| formula | space group | functional | remark | energy of formation [eV/atom] |
|---|---|---|---|---|
| Pt2HfS3Se3 | P3m1 | DFT (LDA) | doubtful: it includes the strain energy of another functional's geometry | -0.76 |
| Pd2Ag2SbAs | P4mm | DFT-PBEsol | - | -0.11 |
| CrCa2O3Cl | P4/nmm | r²SCAN+rVV10 | - | -2.89 |
| Ti2Sb | Pnma | DFT (LDA) | doubtful: it includes the strain energy of another functional's geometry | -0.52 |
| Fe2Al3Ga | Fd-3m | DFT (LDA) | doubtful: it includes the strain energy of another functional's geometry | -0.36 |
| GaPd2Zr | P63/mmc | r²SCAN-L | doubtful: it includes the strain energy of another functional's geometry | -0.70 |
| Ag2TlNbO4 | I-42m | MS-PBEl | - | -1.24 |
| InCuSb | I4mm | DFT-HSE06 | - | 0.13 |